DFT results

Formula; Symmetry; Method; Result
Cs2CaGeI6; Amm2, no. 38; HSE06 with spin-orbit coupling; "αR (CBM, HSE06) 0.46 eV Å; fraction of the CBM spin texture along a single axis (HSE06) 100 %; HSE06 overall share of conduction-band-edge spins along a single axis 100 %; ΔE_valley (VBM, HSE06) 0.000 meV; HSE06+SOC band gap indirectness (E_dir − Eg) 0.03 eV"
CsHgI3; Pmm2, no. 25; HSE06 with spin-orbit coupling; "αR (CBM, HSE06) 0.33 eV Å; fraction of the CBM spin texture along a single axis (HSE06) 94 %; HSE06 overall share of conduction-band-edge spins along a single axis 94 %; ΔE_valley (VBM, HSE06) 0.000 meV; HSE06+SOC band gap indirectness (E_dir − Eg) 0.00 eV"
AgGa2SbTe2; Cmc2_1, no. 36; HSE06 with spin-orbit coupling; "αR (CBM, HSE06) 0.12 eV Å; fraction of the CBM spin texture along a single axis (HSE06) 99 %; HSE06 overall share of conduction-band-edge spins along a single axis 99 %; ΔE_valley (VBM, HSE06) 0.000 meV; HSE06+SOC band gap indirectness (E_dir − Eg) 0.00 eV"
HgInTe2Br; Pmn2_1, no. 31; HSE06 with spin-orbit coupling; "αR (CBM, HSE06) 0.76 eV Å; fraction of the CBM spin texture along a single axis (HSE06) 83 %; HSE06 overall share of conduction-band-edge spins along a single axis 83 %; ΔE_valley (VBM, HSE06) 0.000 meV; HSE06+SOC band gap indirectness (E_dir − Eg) 0.01 eV"
AgHgGaTe3; Cc; HSE06 with spin-orbit coupling; "αR (CBM, HSE06) 0.21 eV Å; Rashba parameter at the valence band maximum (HSE06) 0.55 eV Å; HSE06 overall share of conduction-band-edge spins along a single axis 88 %; HSE06+SOC band gap indirectness (E_dir − Eg) 0.00 eV; HSE06 overall share of valence-band-edge spins along a single axis 93 %; ΔE_valley (VBM, HSE06) 0.000 meV"
Sr4Pb4TeBr14; Imm2; HSE06 with spin-orbit coupling; "αR (CBM, HSE06) 0.58 eV Å; fraction of the CBM spin texture along a single axis (HSE06) 100 %; HSE06 overall share of conduction-band-edge spins along a single axis 100 %; ΔE_valley (VBM, HSE06) 0.000 meV; HSE06+SOC band gap indirectness (E_dir − Eg) 0.05 eV"
Ga3PTe3; C222_1, no. 20; HSE06 with spin-orbit coupling; "αR (CBM, HSE06) 1.21 eV Å; fraction of the CBM spin texture along a single axis (HSE06) 100 %; HSE06 overall share of conduction-band-edge spins along a single axis 100 %; ΔE_valley (VBM, HSE06) 0.000 meV; HSE06+SOC band gap indirectness (E_dir − Eg) 0.01 eV"
Tl2Te3(PF6)2; P1, no. 1; HSE06 with spin-orbit coupling; "αR (CBM, HSE06) 0.70 eV Å; fraction of the CBM spin texture along a single axis (HSE06) 99 %; HSE06 overall share of conduction-band-edge spins along a single axis 97 %; ΔE_valley (VBM, HSE06) 0.000 meV; HSE06+SOC band gap indirectness (E_dir − Eg) 0.21 eV"
K3Sn3BiAs2; Cmc2_1, no. 36; HSE06 with spin-orbit coupling; "αR (CBM, HSE06) 1.84 eV Å; fraction of the CBM spin texture along a single axis (HSE06) 74 %; HSE06 overall share of conduction-band-edge spins along a single axis 73 %; ΔE_valley (VBM, HSE06) 0.000 meV; HSE06+SOC band gap indirectness (E_dir − Eg) 0.02 eV"